First-principles data

At the rev-vdW-DF2//r²SCAN+rVV10 level, the reaction Si-H* + HfCp2Cl2 → Si-Cl* + HfH(C5H5)2Cl (HfCp2Cl2 = dichlorobis(cyclopentadienyl)hafnium) on dimerized Si(100)-(2×1) surface saturated with one H atom per dimer atom (1.18 nm² supercell) (remark: r2SCAN+rVV10 missed its lab check on barriers) shows an activation energy from the adsorbed state of 1.27 eV and an apparent activation energy relative to the separated reactants of 0.74 eV.

According to HSE06-D3(BJ)//r²SCAN+rVV10 with a ωB97M-V cluster correction, the etch step (*O)Si(CH3)3 + HF(g) → *OH + SiF(CH3)3(g) (HF breaking the last Si-O back bond) on α-cristobalite SiO2(101) with 4.9 single silanols per nm² (1.63 nm² cell) (remark: r2SCAN+rVV10 missed its lab check on barriers; a lower path may exist) has an activation barrier relative to the adsorbed reactants of 1.47 eV, an ETS (relative to separated reactants) of 0.84 eV and a reverse barrier from the adsorbed products of 1.49 eV.